Simulation summary

InVBr4 (C2/m, No. 12) by r2SCAN+U+rVV10 -> N(EF) 0.080 per eV per atom
Au3SnBi3 (R-3, No. 148) by r2SCAN+rVV10 -> N(EF) 0.41 per eV per atom